{"formula": "amorphous In-Ga oxide (In:Ga = 3:1)", "case": "O atom (bonded to 2 In and 1 Ga; 3.35 Å from the defect) at interstitial H (charge -1; as a hydroxyl; nearest metals Ga at 2.4 Å, Ga at 2.5 Å, In at 2.7 Å, Ga at 2.8 Å and In at 3.0 Å)", "xc": "DFT (r2SCAN)", "remark": "such values missed their lab check; a learned potential made the glass; it may ionize in a larger cell; metals trap two of the electrons, and in HSE06 such forms are almost never as stable as charge +1; includes a lasting rearrangement of the glass; the sign means little, as η is near 1", "quadrupole coupling C_Q of ¹⁷O [MHz]": 4.45, "field-gradient asymmetry η": 0.95}